Calculated properties

crystal; space group; method; shear modulus [GPa]; Young's modulus [GPa]; observed
VNiB3; I41/amd; r²SCAN; 185; 458; -
LuSc2WRu4; P4/mmm, no. 123; r²SCAN; 91; 233; -
MgZn7Se8; F-43m, no. 216; r2SCAN+rVV10; 27; 72; -
LiLaPd6B; F-43m, no. 216; r²SCAN; 44; 119; -
hexagonal NbB2; -; r²SCAN; 210; 510; Young's modulus = 637 GPa (ε, AlB2 type)
Bi2NiO4; P21/c; r2SCAN+rVV10; 26; 67; -
Zn2GeTe4; I-42m, no. 121; r2SCAN+rVV10; 20; 50; -
Th2GeC; R-3m, no. 166; r²SCAN; 43; 115; -